compound & space group & case & functional & remark & result \\
\hline
3C-SiC & - & point defect Ru$_{Si}$, 3C polytype, charge +1, spin 1/2, about D2d symmetry, nucleus: Ru with 4 C at 1.96 Å, part of the defect and with the most spin & HSE06 & transition-metal guests' couplings missed their lab check; the orbital term is left out, and may be large & ¹⁰¹Ru Fermi-contact hyperfine parameter 46.1 MHz; axial HFC constant b for Ru-101 (A$_{parallel}$ = a + 2b) -29.6 MHz \\
amorphous phase of In-Ga-Zn-O with 3:2:1 cation stoichiometry & - & O atom (of a hydroxyl; neighbours Ga at 1.97 Å (which has 5 O), In at 2.22 Å (6 O), In at 2.36 Å (6 O); H at 1.007 Å; 1.01 Å from the defect) at interstitial H (charge -1; as a hydroxyl; nearest metals Ga at 2.4 Å, In at 2.7 Å, Ga at 2.8 Å, Ga at 3.0 Å and Ga at 3.0 Å) & r2SCAN ΔSCF & a learned potential made the glass; metals trap two of the electrons, and in HSE06 such forms are almost never as stable as charge +1; without the cell's charged background, about 0.2 eV higher per unit of positive charge & XPS chemical shift ΔE$_{b}$ of the O 1s level relative to its mean in the defect-free film 1.02 eV \\
intact Hf–O bond near the interface of non-crystalline HfO$_{2}$ on a monolayer of WS$_{2}$ & - & 2.2 Å into the amorphous HfO2 from interface 1, total charge 0, reaction: Hf-O + HF → Hf-F + H-O & r2SCAN+rVV10 & one path at one site in one model; a doubtful saddle; no saddle lies above both ends; not checked against measurements & saddle-point energy relative to the neutral site and HF at infinite separation 0.11 eV \\
glassy Ga$_{2}$O$_{3}$ & - & O atom (bonded to 3 Ga; 3.33 Å from the defect) at an O vacancy with one H 2.3 Å away (charge -1; as H on metal; the missing O was bonded to 3 Ga; the metals nearest to the vacant site are Ga at 1.0 Å, Ga at 1.7 Å, Ga at 3.0 Å, Ga at 3.5 Å and Ga at 3.6 Å) & r²SCAN & not checked against measurements; a learned potential made the glass; metals trap two of the electrons; includes a lasting rearrangement of the glass; without the cell's charged background, about 0.2 eV higher per unit of positive charge; with the core hole its sign may differ & initial-state O 1s binding energy relative to the average for oxygen in the defect-free film 0.40 eV; initial-state contribution to the O 1s binding energy shift, referenced to the same atom with no defect present -0.20 eV \\
amorphous ZrSiO4 & - & reaction Zr-O + NH3 → Zr-NH2 + H-O of one molecule with one Zr-O bond, at one 1.98 Å bond picked for a low transition state, with the attacked Zr bonded to 6 O, and the leaving O to 2 Zr at an angle of 103° to the bond & r2SCAN+rVV10 & this method missed its lab check on reaction energies; a learned potential made the glass; other bonds change too; the search is unsure in glasses with a metal; the attacked bond doesn't fully break & ΔE$_{rxn}$ (vs. free molecule + empty glass, negative = favourable) -0.43 eV \\
gas-phase oxidative addition NbHCp2 + HCl → NbH2Cp2Cl & - & - & PBE0-D3(BJ)//ωB97X-D3(BJ) & the same calculation in ωB97M-V missed its lab check on transition metals' reaction enthalpies; the path may end in a higher isomer of the product & enthalpy of reaction at 298 K -154.7 kJ/mol \\
gaseous Ge(iPr)Cl3 & - & name: trichloro(isopropyl)germane & binary-encounter-Bethe (BEB) theory on G0W0 levels//ωB97X-D3(BJ) & not checked against measurements & electron energy at the peak of the ionisation cross section 70 eV \\
Ge(100)-(2×1) with two H atoms per dimer, one at each end & - & In atom (in C2H6In; bonded to 2 C, and to Ge of the surface) of reacted InMe3 (split into C2H6In (on Ge) and CH3 (on Ge)), coverage 0.78 per nm² & r2SCAN on r2SCAN+rVV10 geometries & other products may be lower & ground-state Bader charge of In 1.01 e; Bader atomic charge q(In) in the core-hole final state, hole charge counted 1.22 e; adsorbate Bader electron gain in the core-hole state (overstates charge transfer) 0.52 \\
α-Al2O3 & R-3c & C on O's site next to Ge on Al's site, charge 0, spin 1/2, about C1 symmetry, nucleus: Al with 5 O at 1.85 to 2.03 Å and 1 C at 2.00 Å, 2.0 Å from the atom with the most spin & HSE06 & - & aluminum-27 nuclear quadrupole coupling eQV_zz/h -10.7 MHz; EFG asymmetry parameter η 0.21; local spin population from Voronoi analysis 0.022 electrons; atomic s spin population ρ$_{s}$ (PAW sphere) 0.003 electrons; atomic p spin population ρ$_{p}$ (PAW sphere) 0.006 electrons; d contribution to the site's PAW-sphere spin magnetisation 0.005 electrons \\
gaseous isocyanic acid (HNCO) & - & C atom (bonded to O and N), isolated molecule & CCSD(T) with a fixed core hole on r2SCAN+rVV10 geometries & - & C 1s BE shift from C with 4 bonded H neighbors in CH$_{4}$ vapor 5.10 eV \\
the gas-phase dissociative ionization e⁻ + AsCl2(hmds) → AsCl2 + hmds⁺ (rearranged) + 2 e⁻ & - & hmds: bis(trimethylsilyl)amido & B2GP-PLYP-D3(BJ)//ωB97X-D3(BJ) & not checked against measurements & 0 K thermochemical threshold energy 8.87 eV \\
the reactant complex of the gas-phase ligand exchange RuF5 + Al(CH3)2Cl → RuClF4 + Al(CH3)2F & - & quartet & ωB97X-D3(BJ) & - & entropy minus the summed entropies of the isolated reactants, all at 1 bar and 298 K -147.1 J/(mol K); sum of Hirshfeld charges on the atoms of the first reactant -0.37 e; net spin population on the first reactant fragment 2.01 \\
SiClF$_{3}$* → SiF$_{3}$* + Cl* on Si-terminated HfSi(210) (b < c < a) & - & - & r2SCAN+rVV10//rev-vdW-DF2 & the same calculation in rev-vdW-DF2 missed its lab check & energy barrier for the surface reaction from the adsorbed initial state 0.22 eV; transition-state energy referenced to the vapour-phase reactant -0.34 eV \\
organosilicate glass (SiCOH) with CH3/Si = 1/3 (Si$_{30}$C$_{10}$O$_{55}$H$_{30}$ model) & - & reaction Si-CH3 + CH3OH → Si-OCH3 + CH4 of one molecule with one Si-CH3 bond, at one 1.83 Å bond picked for a low transition state, with the attacked Si bonded to 3 O and 1 C, and the leaving C to 3 H and 1 Si at angles of 108°, 112° and 113° to the bond, at the transition state & r2SCAN+rVV10 & the glass is a bond-switching model & attacked-Si Bader charge 3.20 e; Bader charge on the leaving C atom -0.63 e; Bader charge on the O atom of the molecule -1.33 e; transferred-H Bader charge 0.55 e \\
clean Ru(0001) surface after addition of 7.9 Cl/nm² & - & recoil ejection of RuCl from the surface, kick along the outward normal to the group fragment of 1 Ru and 1 Cl as a whole with ligands that it shared with its neighbours, which has 9 Ru-Ru, 2 Ru-Cl and 2 Cl-Ru bonds to the surface and whose Ru lies 2.09 Å below the highest atom, 0.76 nm² cell at 0 K, one trajectory after a recoil of 10.08 eV & r2SCAN molecular dynamics & - & kinetic energy of the fragment of 1 Ru and 1 Cl along the normal (at 129.54 fs) 2.79 eV; kinetic energy of the fragment of 1 Ru and 1 Cl along the normal (at 154.46 fs) 2.23 eV; kinetic energy of the fragment of 1 Ru and 1 Cl along the normal (at 183.98 fs) 1.73 eV; kinetic energy of the fragment of 1 Ru and 1 Cl along the normal (at 218.86 fs) 1.19 eV; kinetic energy of the fragment of 1 Ru and 1 Cl along the normal (at 263.52 fs) 0.84 eV \\
zinc-blende GaAs & F-43m & As on Ga's site next to Sn on Ga's site, charge 0, spin 1/2, about Cs symmetry, nucleus: As with 3 Ga at 2.43 to 2.45 Å and 1 As at 2.51 Å, 2.51 Å from the atom with the most spin, mean of 2 alike & HSE06 & the isotropic part lacks core polarization; in a test radical the isotropic part was over 25% off the all-electron value & ⁷⁵As isotropic hyperfine coupling constant a$_{iso}$ 111 MHz; b(⁷⁵As) (anisotropic hf term, A∥ = a + 2b) 32.2 MHz \\
(101)-oriented alpha-cristobalite SiO$_{2}$ with a silanol number of 4.9 OH/nm2 (all single silanols) & - & reaction O-Sn(NMe2)3* + N2H4 → O-Sn(NMe2)2(NHNH2)* + HNMe2 (co-reactant's ligand exchange; following O-H* + Sn(NMe2)4 → O-Sn(NMe2)3* + HNMe2; the grafted Sn is bonded to one O of the surface), 1.63 nm² cell & r2SCAN+rVV10 & - & final-state Sn–N bond length (new bond) 2.08 angstrom; final-state H–O bond length (new bond) 0.99 angstrom \\
I loss from adsorbed AlI$_{3}$ to give AlI$_{2}$* and I* on the Al/Ir termination of IrAl(110) in the presence of preadsorbed Ir (15.6 atoms nm⁻²) & - & 1.02 nm² cell & harmonic transition-state theory on optB88-vdW//rev-vdW-DF2 & the same calculation in rev-vdW-DF2 missed its lab check on clean surfaces' barriers; a bond is so stretched that an adsorbate may be little more than its pieces; an adsorbed state may be short-lived; it may split as it lands; may be too fast, as any rise to the separated fragments isn't counted & log10 k$_{fwd}$ (s⁻¹) at 200 °C 8.7; log10 k$_{fwd}$ (s⁻¹) at 300 °C 9.3; log10 k$_{fwd}$ (s⁻¹) at 400 °C 9.8 \\
Ga on As's site near the interface of pseudomorphic In0.5Ga0.5As on InP(001) & - & 9.6 Å into the In0.5Ga0.5As from interface 2, at a site bonded to 2 Ga + 2 In & HISS & one site in one model; one charge is only metastable; the same calculation in HSE06 missed its lab check & energy of the -1/-2 transition level relative to the valence-band edge of In$_{0.5}$Ga$_{0.5}$As 0.93 eV \\
perovskite-type LaLuO$_{3}$ & - & (111) film at -2% biaxial strain, space group P21/c, pseudocubic axes a ≤ b ≤ c & LDA & not checked against measurements & lattice parameter along the a axis 4.046 angstrom; lattice constant b 4.099 angstrom; unit-cell dimension c 4.099 angstrom; volume per formula unit 67.89 Å^3; mean metal–anion–metal bridging angle between octahedra 142.6 °; maximum absolute deviation of the lattice angles α, β, γ from 90° 2.1 ° \\
adsorbate-free Fe(100) & - & recoil ejection of Fe from the surface, kick along the outward normal to the Fe atom, which has 9 Fe-Fe bonds to the surface and is outermost, 0.65 nm² cell at 0 K, one trajectory after a recoil of 5.865 eV & r2SCAN molecular dynamics & - & maximum force opposing ejection of the Fe atom 2.39 eV/Å; outward normal displacement of Fe at peak force 1.12 angstrom; polar emission angle as the Fe comes clear of the surface 1 °; in-plane kinetic energy of Fe on leaving the surface 0.00 eV; E$_{k}$(slab) when the Fe gets clear of the surface 0.14 eV; largest displacement of any substrate atom when the iron atom breaks free of the surface 0.21 angstrom \\
tetragonal Zn$_{2}$SnO$_{4}$ & P4$_{1}$22, no. 91 & point defect Ti$_{i}$, in the growth that favours it most, with chemical potentials relative to the elements of -4.46 eV for Ti & r2SCAN with HSE06 band edges & a lower state may be missing; an unsure finite-size correction; the guest may have taken a host atom's site; not checked against measurements & formation energy (charge +4, Fermi level at VBM) -7.33 eV; formation energy (E$_{F}$ = E$_{g}$/2) -0.79 eV \\
hexagonal NbSi$_{2}$ & P6$_{2}$22, no. 180 & Y impurity, rich limits set by the pure elements or spontaneous vacancies, ignoring other compounds & optB86b-vdW on r2SCAN geometries & the same calculation in r2SCAN missed its lab check; this route is in doubt & equilibrium activation energy Q for diffusion via Nb vacancies in the Nb-rich limit, measured from its lowest-energy site 7.99 eV; equilibrium activation energy Q for diffusion via Nb vacancies in the Si-rich limit, measured from its lowest-energy site 6.40 eV \\
γ-polytype InSe (R3m) where N occupies 6.25% of the Se sites, dopant density 1.1 × 10²¹ cm⁻³ & - & bulk layered crystal, periodic array of neutral dopants, site beside 3 In (in its layer's upper half, along z), at the undoped r2SCAN+rVV10 lattice, site symmetry 3m, no spin-orbit coupling & TASK on r2SCAN+rVV10 geometries & not checked against measurements; another form is close in energy, and other methods may prefer it; its carriers are neither clearly free nor bound & total magnetic moment per dopant 1 μB; local magnetization on N 0.49 μB; magnetic moment on the atoms neighboring N -0.01 μB \\